Computed values

gas-phase dissociative electron attachment e⁻ + AlCl2(OPh) → AlCl2 + OPh⁻
functional: B2GP-PLYP-D3(BJ)//ωB97X-D3(BJ)
remark: not checked against measurements
0 K thermochemical limit for the reaction: 1.89 eV

loss of a C atom from CH2C* to the W(110) surface, leaving CH2* + C*
functional: harmonic transition-state theory on RPBE//rev-vdW-DF2
decadic logarithm of the forward rate coefficient in s⁻¹ at 200 °C: 0.8
decadic logarithm of the forward rate coefficient in s⁻¹ at 300 °C: 3.0
decadic logarithm of the forward rate coefficient in s⁻¹ at 400 °C: 4.6
log10 of the site-normalized backward rate constant in s⁻¹ at unit coverages, 300 °C: 0.8

gas-phase dissociation SnF4(py)⁺ (in loosely held pieces) → SnF4 + pyridine⁺, py: pyridine
functional: ωB97M-V//ωB97X-D3(BJ)
remark: not checked against measurements
dissociation energy D_0: 0.22 eV

the gas-phase reaction Ga(NMe2) → GaH + MeN=CH2
functional: PBE0-D3(BJ)
remark: not checked against measurements
reaction enthalpy ΔHr at T = 298 K: 185.8 kJ/mol
entropy of reaction at 298 K and 1 bar: 144 J/(mol K)

monoclinic HfO2, Ru interstitial defect (Ru_i)
functional: DD-RSH-CAM
remark: a lower state may be missing; this method missed its lab check on levels
zero-phonon line for electron capture in charge state +2: 3.41 eV
relaxation energy for electron capture in charge state +2: 2.31 eV
average phonon energy for electron capture in charge state +2: 49 meV
classical electron capture barrier ΔEb (initial charge +2): 0.13 eV
Eem (radiative e⁻ capture, initial charge +2): 1.10 eV
photoluminescence linewidth at 300 K for recombination of a conduction-band electron with the defect in charge state +2: 0.92 eV

restructured hydroxylated hexagonal La2O3(0001) carrying OH, following ligand exchange of 0.8 OH nm⁻² for Cl, 1.20 nm² surface cell
functional: r2SCAN+rVV10
remark: from a provisional projection
initial-state average ICOHP of the back bonds to O left unbroken, for surface La that gains 1 added Cl neighbors: -3.16 eV
mean ICOHP of the intact La–O back bonds after modification, for surface La bonded to 1 added Cl: -3.27 eV

lone lead atom on a free-standing one-layer 1H-MoS2 membrane with one vacant S column (two S atoms missing)
functional: HSE06+rVV10 on r2SCAN+rVV10 geometries
remark: the same calculation in r2SCAN+rVV10 missed its lab check
Eb at the lowest-energy site, relative to the free atom (positive = bound): 3.40 eV
energy at the penetration transition state, referenced to the free atom: 0.50 eV
relative energy of the deepest site (zero: adatom on pristine sheet): -2.29 eV
ΔETS for passing through the sheet (ref. adatom on pristine sheet): 1.61 eV

amorphous In-Ga-Zn oxide (In:Ga:Zn = 2:1:3), Zn atom (neighbours O at 1.86, 1.91 and 1.99 Å; H at 1.71 Å; nearest metal Zn at 2.69 Å; 1.71 Å from the defect) at interstitial H (charge 0; as H on metal; nearest metals Zn at 1.7 Å, Zn at 1.8 Å, Zn at 2.1 Å, Zn at 3.5 Å and Ga at 3.5 Å)
functional: LAK on r2SCAN geometries
remark: a learned potential made the glass; the structure isn't a minimum in HSE06; this form is never the stable one in HSE06
s-channel spin population in the atom's projector augmented-wave sphere: -0.005 electrons
spin-up minus spin-down p occupancy of the atom's PAW sphere: 0.011 electrons
local d spin magnetization in the PAW sphere: 0.043 electrons

In-Ga-Zn oxide (amorphous, 2:3:1 metal atomic ratio), O atom (bonded to 2 Ga and 2 Zn; 3.18 Å from the defect) at an O vacancy (charge 0; the missing O was bonded to 1 In and 2 Ga; nearest metals In at 1.4 Å, Ga at 2.0 Å, Ga at 2.5 Å, Zn at 3.5 Å and Ga at 3.5 Å)
functional: DFT (r2SCAN)
remark: not checked against measurements; a learned potential made the glass; with the core hole its sign may differ
initial-state O 1s core-level binding energy shift relative to the O average in the defect-free film: 0.03 eV
defect-induced initial-state shift in the O 1s binding energy of the same atom: -0.06 eV

Cl impurity at the Σ9 (221)[1-10] symmetric tilt grain boundary in face-centered cubic Cu, Cu-site substitution at the site of greatest compression, GB area per solute 0.77 nm²
functional: DFT (r2SCAN)
remark: this method missed its lab check; the solute relaxes over 1 Å off that site
ΔE_seg (bulk Cu substitutional reference, negative = exothermic segregation): -0.07 eV

fluorinated α-phase Al2O3(0001) with 15.3 F per square nanometre, ligand transfer F* + SiHCl(CH3)2 → Cl* + SiHF(CH3)2, which hands Cl to a top Al atom (originally bonded to 3 O and 3 F), 1.37 nm² surface cell
functional: RPBE//r2SCAN+rVV10
remark: r2SCAN+rVV10 missed its lab check on barriers; a surface atom is also pulled from its site
activation energy Ea, referenced to the adsorbed state: 3.27 eV
transition-state energy relative to the separated reactants: 3.43 eV
reverse activation barrier relative to the adsorbed products: 1.91 eV
effective barrier including desorption, defined as the largest rise from any state to a later state: 3.43 eV

clean RuAl(110) surface, F atom (bonded to Al and Ru of the surface; one of 3 alike) of reacted hexafluorobutadiene (split into 3 × F (on Al and Ru) and C4F3 (on Al and Ru)), surface concentration Γ = 1.00 nm⁻²
functional: RPBE ΔSCF on r2SCAN+rVV10 geometries
remark: its lab check passed, but had no case like this; other products may be lower
F 1s core-electron binding energy (CEBE) from EF on a scale anchored to one measured line: 684.15 eV

amorphous In-Ga-O with In:Ga = 3:1, Ga atom (neighbours O at 1.80, 1.87 and 1.87 Å; nearest metal In at 3.04 Å; 1.69 Å from the defect) with the most spin in its sphere at an O vacancy (charge +1; the missing O was bonded to 1 In and 2 Ga; nearest metals Ga at 1.7 Å, In at 2.1 Å, Ga at 2.4 Å, Ga at 2.7 Å and Ga at 3.5 Å)
functional: HSE06 on r2SCAN geometries
remark: a learned potential made the glass; this form is never the stable one in HSE06
s-channel spin population in the atom's projector augmented-wave sphere: 0.064 electrons
spin-up minus spin-down p occupancy of the atom's PAW sphere: 0.088 electrons
local d spin magnetization in the PAW sphere: 0.013 electrons

the gas-phase dissociative electron attachment e⁻ + CClBrI → CBrI + Cl⁻
functional: ωB97M-V//ωB97X-D3(BJ)
remark: not checked against measurements
0 K thermochemical limit for the reaction: -0.50 eV

reaction AlH2(N(CH3)3)* → AlH(N(CH3)3)* + H* on Al-terminated θ-CuAl2(001)
functional: optB88-vdW//rev-vdW-DF2
remark: the same calculation in rev-vdW-DF2 missed its lab check; the surface itself rearranges
activation energy from the adsorbed reactant: 0.44 eV

Ru 4-mer on Si(111) with a complete CH3 termination of one CH3 on every top Si atom, energetically best mounded or standing shape
functional: r2SCAN+rVV10
shortest Ru-Ru distance in the cluster: 2.21 Å
shortest distance to a surface H atom: 2.10 Å
cluster charge by Bader (QTAIM) partitioning: 0.05 e
μ_spin(cluster), Hirshfeld: 0.1 μB
energy to detach the cluster from the support with its shape held frozen (positive if bound): 1.15 eV

β-SiC, Y substitutional on C (YC), q = +3, Y relaxed off-site, no electron–phonon scattering, defect density 1e20 cm⁻³
functional: PBEsol (partly with r2SCAN force constants) + T-matrix and Boltzmann transport
remark: the same calculation in r2SCAN missed its lab check on dopants that give free carriers; from a small supercell, whose images affect the defect strongly
mean phonon-defect scattering rate at 2 THz (mass perturbation only): 0.70 ns⁻¹
mean phonon-defect scattering rate at 3 THz (mass perturbation only): 5.2 ns⁻¹
mean phonon-defect scattering rate at 4 THz (mass perturbation only): 32 ns⁻¹
mean phonon-defect scattering rate at 6 THz (mass perturbation only): 290 ns⁻¹
mean phonon-defect scattering rate at 8 THz (mass perturbation only): 85 ns⁻¹
mean phonon-defect scattering rate at 12 THz (mass perturbation only): 76 ns⁻¹

amorphous SiO2 with 4.1 OH per nm², dichlorobis(cyclopentadienyl)hafnium adsorbed on a full inhibitor layer of (dimethylamino)trimethylsilane (bound by SiMe3(NMe2) + H* → SiC3H9* + C2H7N; 2.8 per nm²), less one molecule per cell,, 1.45 nm² cell, gas at 10 Pa
functional: transition-state theory on rev-vdW-DF2//r2SCAN+rVV10
remark: not checked against measurements; one patch of a glass that a learned potential made; the slab has a lower form; with estimated vibrations
log10 of the equilibrium fractional coverage by the intact molecule at 250 °C, ignoring reactions: -7.4

Be (space group P6_3/mmc), slip by 1/3[-1-123] on the (11-22) plane
functional: PBEsol on r2SCAN geometries
remark: not checked against measurements
unstable stacking fault energy γ_usf with relaxation only normal to the slip plane: 2028 mJ/m²

amorphous Ga2O3, O atom (bonded to 3 Ga at 1.90 to 2.01 Å), pristine, quenched model 3
functional: DFT (r2SCAN)
remark: such values missed their lab check; a learned potential made the glass
¹⁷O quadrupolar coupling constant C_Q: 7.04 MHz
asymmetry parameter of the nuclear quadrupole interaction: 0.29

amorphous InGaZnO4 cooled from the melt at 3 K/ps, In atom (bonded to 6 O; 3.28 Å from the defect) at interstitial H (charge -1; as H on metal; nearest metals In at 1.9 Å, Zn at 1.9 Å, Zn at 2.5 Å, In at 3.2 Å and In at 3.3 Å)
functional: DFT (r2SCAN)
remark: such values missed their lab check, which had only other elements; a learned potential made the glass; usually not the lowest form at this charge; includes a lasting rearrangement of the glass
¹¹⁵In NMR quadrupolar coupling parameter C_Q: -315 MHz
asymmetry parameter of the nuclear quadrupole interaction: 0.28

rutile NbO2
functional: DFT (r2SCAN)
remark: the lattice has imaginary phonons at 295 K in one or more functionals
unit-cell edge length a: 4.938 Å
lattice parameter c: 2.897 Å
experiment: a = 4.84 Å (rutile)

polar orthorhombic (Pca21) ZrO2 with uncompensated vacancies on 3.12% of the O sites, (001) film at 0% biaxial strain, Zr32O62 cell, single domain, axis 1 the long one and 3 along the polarization as counted from fluorite
functional: DFT (r2SCAN)
remark: not checked against measurements
piezoelectric modulus d33,f of a laterally clamped film along the surface normal: -5.28 pm/V

amorphous In-Zn-O with In:Zn = 1:2, O atom (bonded to 2 In and 2 Zn; 3.92 Å from the defect) at interstitial H (charge -1; as a hydroxyl; nearest metals Zn at 2.3 Å, Zn at 2.4 Å, Zn at 2.5 Å, In at 2.8 Å and Zn at 3.0 Å)
functional: DFT (r2SCAN)
remark: such values missed their lab check; a learned potential made the glass; metals trap two of the electrons, and in HSE06 such forms are almost never as stable as charge +1
¹⁷O quadrupolar coupling constant C_Q: 1.92 MHz
asymmetry parameter of the nuclear quadrupole interaction: 0.69